AsH3 adsorbed on bare In0.5Ga0.5As(110), coverage 0.69 per nm², intact; rev-vdW-DF2//r2SCAN+rVV10 (remark: the same calculation in r2SCAN+rVV10 missed its lab check; the alloy is an ordered stand-in); adsorption energy (negative if bound): -0.48 eV
CoCp2 adsorbed on AlN(0001), with NH2 on three in four of the top Al atoms and NH3 on the rest, coverage 1.00 per nm², intact; rev-vdW-DF2//r2SCAN+rVV10 (remark: not checked against measurements; the slab has an unscreened polarization field); adsorption energy (negative if bound): -0.45 eV
Co(CO)4 adsorbed on Al/Co-terminated CoAl(110) precovered with 4.4 H per nm², 0.91 nm² cell; r2SCAN+rVV10//rev-vdW-DF2 (remark: the same calculation in rev-vdW-DF2 missed its lab check on clean surfaces; it may split as it lands; the slab's lower magnetic state isn't used); adsorption energy (negative if bound): -3.92 eV
CH₃CCH/Rh(100); r2SCAN+rVV10//rev-vdW-DF2 (remark: the same calculation in rev-vdW-DF2 missed its lab check); adsorption energy (negative if bound): -3.62 eV; formation energy (against CH4(g) and H2(g)): 1.69 eV
SiH₄ on CH₃-covered C54 TiSi₂(111) (Si-terminated, initially 10.3 CH₃/nm²), periodic surface cell of 1.36 square nanometres; optB88-vdW//rev-vdW-DF2 (remark: the same calculation in rev-vdW-DF2 missed its lab check on clean surfaces; the surface itself rearranges; the layer has a lower arrangement that the search missed; may include a further rebuilding of the surface); adsorption energy (negative if bound): -0.30 eV
adsorbed Co(CH₂CHCH₂)(CO)₃ on CoSi(100) (mixed Co/Si termination, CH₃ precoverage 5.1 nm⁻²), periodic surface cell of 1.56 square nanometres; r2SCAN+rVV10//rev-vdW-DF2 (remark: the same calculation in rev-vdW-DF2 missed its lab check on clean surfaces; the slab's lower magnetic state isn't used); adsorption energy (negative if bound): -1.31 eV
CH₂CCHNCH₂ on Al/Cu-terminated θ-CuAl₂(101); r2SCAN+rVV10//rev-vdW-DF2 (remark: the same calculation in rev-vdW-DF2 missed its lab check); adsorption energy (negative if bound): -2.97 eV; formation energy (against CH4(g), NH3(g) and H2(g)): 5.44 eV
C2H6 adsorbed on bare GaAs(110), coverage 0.74 per nm², intact; rev-vdW-DF2//r2SCAN+rVV10 (remark: the same calculation in r2SCAN+rVV10 missed its lab check); adsorption energy (negative if bound): -0.23 eV
AlH(CH₃)₂ adsorbate on Al/Ni-terminated NiAl(110) with a preadsorbed iPr-amd density of 1.2 nm⁻², 1.64 nm² cell, iPr-amd: N,N'-diisopropylacetamidinate; optB88-vdW//rev-vdW-DF2 (remark: the same calculation in rev-vdW-DF2 missed its lab check on clean surfaces); adsorption energy (negative if bound): -1.77 eV
MoF₆ on bare hex-La₂O₃(0001), adsorbed as the whole molecule, 0.83 per square nanometre; HSE06-D3//r2SCAN+rVV10 (remark: not checked against measurements; partly dissociated, with a bond stretched by over 18%; at best metastable, as a reacted form is lower in r2SCAN+rVV10; a bond of the surface opens); adsorption energy (negative if bound): -3.13 eV
atomic Cl on Si-terminated NiSi₂(111) with 5.2 Cl per nm² preadsorbed, periodic surface cell of 1.15 square nanometres; RPBE//rev-vdW-DF2 (remark: the same calculation in rev-vdW-DF2 missed its lab check on clean surfaces); adsorption energy (negative if bound): -2.88 eV; change in adsorption energy from the clean surface (positive if weaker): 0.34 eV
adsorbed WCl₅ on clean GaN(101̄0), adsorbed as the whole molecule, 1.01 per square nanometre; ωB97M-V//r2SCAN+rVV10 (remark: not checked against measurements; at best metastable, as a reacted form is lower in r2SCAN+rVV10); adsorption energy (negative if bound): -4.61 eV
GaMe3 adsorbed on InP(100)-(2×2), ending in P dimers with one H each, adsorbed as the whole molecule, 0.72 per square nanometre; r2SCAN+rVV10 (remark: not checked against measurements; at best metastable, as a reacted form is lower in r2SCAN+rVV10); adsorption energy (negative if bound): -0.96 eV
AlMe2(OiPr) adsorbed on bare TiN(111), ending in Ti, adsorbed as the whole molecule, 1.08 per square nanometre; vdW-DF2 (remark: the same calculation in r2SCAN+rVV10 missed its lab check; the program warned about an electronic state; may include a change of the slab's magnetic state; counts from the monomer, though the vapour can be largely dimers; at best metastable, as a reacted form is lower in r2SCAN+rVV10); adsorption energy (negative if bound): -1.36 eV
CH₂CF₂/Ir(100); r2SCAN+rVV10//rev-vdW-DF2 (remark: the same calculation in rev-vdW-DF2 missed its lab check); adsorption energy (negative if bound): -1.94 eV; formation energy (against CH4(g), HF(g) and H2(g)): 2.11 eV
atomic I on C₂H₅-precovered Ru(0001) (5.9 C₂H₅/nm²), periodic surface cell of 1.02 square nanometres; optB88-vdW//rev-vdW-DF2 (remark: the same calculation in rev-vdW-DF2 missed its lab check on clean surfaces); adsorption energy (negative if bound): -2.89 eV; change in adsorption energy from the clean surface (positive if weaker): 0.72 eV